[r²SCAN+rVV10] GaHgSbTe (space group Pmn21, orthorhombic): formation energy = -0.19 eV per atom
[r²SCAN+rVV10] Rb2TeSe4 (space group C2/m): formation energy = -0.75 eV per atom